compound & space group & functional & 4d orbital population per Ag atom (occupied states) & centre of gravity of the occupied Ag 4d states with respect to the top of the valence band [eV] & 6s orbital population per Bi atom (occupied states) & centre of gravity of the occupied Bi 6s states with respect to the top of the valence band [eV] & 6p orbital population per Bi atom (occupied states) & centre of gravity of the occupied Bi 6p states with respect to the top of the valence band [eV] \\
\hline
Ag3BiF7 & Cm & r2SCAN meta-GGA & 9.7 & -1.47 & 1.8 & -8.09 & 1.0 & -4.80 \\